Computed values

With SevenNet-0 (machine-learned potential), we obtain for BaMg₂AuCd [No. 107] (remark: doubtful: it relaxed to a cell whose proportions differ from the given one's by over 8%) a ΔHf of -0.42 eV atom⁻¹.

With MS0, we obtain for AuInGeSe₂S₂ [No. 5] (superlattice period 3 + 3) (remark: doubtful: it includes the strain energy of another functional's geometry) a ΔHf of -0.29 eV atom⁻¹.

With HSE06, we obtain for PdNiSi [P4/nmm] a ΔHf of -0.77 eV atom⁻¹.

With AM05, we obtain for Na2NiCuAs2 [P-6m2] a ΔHf of -0.16 eV atom⁻¹.

With PBEsol, we obtain for NaLiPbGeBr₃Cl₃ [No. 146] (superlattice period 2 + 2) a ΔHf of -1.25 eV atom⁻¹.

Calculations on Gd₄BiSbO₄ [No. 123] (superlattice period 1 + 1) with r2SCAN yield a ΔHf of -2.87 eV atom⁻¹.

Calculations on Ti₄GeB₂P [No. 187] with PET-OMat-S (machine-learned potential) yield a ΔHf of -0.69 eV atom⁻¹.

Calculations on Cr₄In [No. 87] with r²SCAN+rVV10 (remark: not the ground state; doubtful: it includes the strain energy of another functional's geometry) yield a ΔHf of 0.47 eV atom⁻¹.

Calculations on Cu5Au5Sn2 [P2] (1 + 1 superlattice) with PBEsol yield a ΔHf of -0.04 eV atom⁻¹.

Calculations on Cr₂TiTe₄ [No. 12] with vdW-DF2 (remark: doubtful: it includes the strain energy of another functional's geometry) yield a ΔHf of -0.26 eV atom⁻¹.

Calculations on NbMoCN [No. 187] (superlattice period 4 + 4) with PBEsol yield a ΔHf of -0.54 eV atom⁻¹.

With PBEsol, we obtain for TaMoC₂ [No. 187] (superlattice period 2 + 2) a ΔHf of -0.23 eV atom⁻¹.

With r2SCAN, we obtain for magnesium gallium selenide (MgGa₂Se₄) [No. 111] a ΔHf of -0.92 eV atom⁻¹.

With RPA@PBEsol, we obtain for Mn2FeGa [P4/mmm] (remark: doubtful: it includes the strain energy of another functional's geometry) a ΔHf of -0.06 eV atom⁻¹.

With PBEsol, we obtain for NdReGe [P4/nmm] a ΔHf of -0.31 eV atom⁻¹.

Calculations on Sc6HfZr [Pm] (1 + 1 superlattice) with LDA (remark: doubtful: it includes the strain energy of another functional's geometry) yield a ΔHf of 0.05 eV atom⁻¹.